Calculated properties

* perovskite SrZrO3 with 1 Ge for Zr in 8 formula units, stress-free, space group P-1: r2SCAN+rVV10 (remark: not checked against measurements) share of O in the valence band edge 0.97, share of Zr in the conduction band edge 0.81, share of Sr in the conduction band edge 0.10, share of O in the conduction band edge 0.08
* Ruddlesden-Popper Sr5Ti4O13 with 2 La for Sr and 2 Na for Sr in 2 formula units, lowest arrangement found, stress-free, space group P1: r2SCAN+rVV10 (remark: not checked against measurements; its symmetry isn't settled) share of O in the valence band edge 0.98, share of Ti in the conduction band edge 0.95
* perovskite CaTiO3 with 2 Ba for Ca and 2 Hf for Ti in 8 formula units, one quasi-random cell, stress-free, space group Cc: r2SCAN+rVV10 (remark: not checked against measurements) share of O in the valence band edge 0.96, share of Ti in the conduction band edge 0.85, share of Hf in the conduction band edge 0.06, share of O in the conduction band edge 0.06
* perovskite cell of 8 BaTiO3 units with 1 of its titanium atoms replaced by carbon, fully optimized at 0 GPa, R3m space group: r2SCAN+rVV10 (remark: not checked against measurements; functionals give different forms of the perovskite cell) share of O in the valence band edge 0.99, share of Ti in the conduction band edge 0.90, share of O in the conduction band edge 0.09
* perovskite SrZrO3 with 1 Zn for Sr in 8 formula units, stress-free, space group Pm: r2SCAN+rVV10 (remark: not checked against measurements) share of O in the valence band edge 0.96, share of Zr in the conduction band edge 0.84, share of Sr in the conduction band edge 0.09, share of O in the conduction band edge 0.07
* anatase TiO2 with 1 Ga for Ti and 1 Sb for Ti in 16 formula units, lowest arrangement found, stress-free, space group Pm: r2SCAN+rVV10 (remark: not checked against measurements) share of O in the valence band edge 0.96, share of Ti in the conduction band edge 0.97
* anatase TiO2/SnO2 (100) superlattice, 3 and 1 cation planes in turn, stress-free, space group Pmma: r2SCAN+rVV10 (remark: not checked against measurements) share of O in the valence band edge 0.95, share of Ti in the conduction band edge 0.98
* SrO:Ba (rock salt, 2 Ba_Sr in 16 f.u.), one quasi-random cell, stress-free, space group Fmmm: r2SCAN+rVV10 (remark: not checked against measurements) share of O in the valence band edge 0.88, share of Ba in the valence band edge 0.06, share of Sr in the valence band edge 0.06, share of Sr in the conduction band edge 0.86, share of Ba in the conduction band edge 0.11
* perovskite cell of 8 BaTiO3 units with 1 of its barium atoms replaced by lead, fully optimized at 0 GPa, R3m space group: r2SCAN+rVV10 (remark: not checked against measurements) share of O in the valence band edge 0.99, share of Ti in the conduction band edge 0.89, share of O in the conduction band edge 0.09
* perovskite CaTiO3 with 1 Na for Ca and 1 Nb for Ti in 8 formula units, one quasi-random cell, stress-free, space group P1: r2SCAN+rVV10 (remark: not checked against measurements) share of O in the valence band edge 0.95, share of Ti in the conduction band edge 0.79, share of Nb in the conduction band edge 0.14, share of O in the conduction band edge 0.05
* perovskite cell of 8 CaTiO3 units with 1 of its titanium atoms replaced by cerium, P1, zero stress: r2SCAN+rVV10 (remark: not checked against measurements) share of O in the valence band edge 0.88, share of Ce in the valence band edge 0.07, share of Ce in the conduction band edge 0.98
* rutile TiO2 with 1 Ti replaced by Pb and 2 by Ta in a supercell of 16 formula units, most stable arrangement identified, P1 cell fully relaxed at 0 GPa: r2SCAN+rVV10 (remark: not checked against measurements; the rutile cell can't hold a distortion that may lower it) share of O in the valence band edge 0.43, share of Pb in the valence band edge 0.34, share of Ti in the valence band edge 0.21, share of Ti in the conduction band edge 0.92, share of O in the conduction band edge 0.06
* perovskite SrZrO3 with 1 In for Zr and 1 interstitial H in 8 formula units, lowest arrangement found, stress-free, space group P1: r2SCAN+rVV10 (remark: not checked against measurements) share of O in the valence band edge 0.88, share of In in the valence band edge 0.09, share of Zr in the conduction band edge 0.87, share of Sr in the conduction band edge 0.07, share of O in the conduction band edge 0.06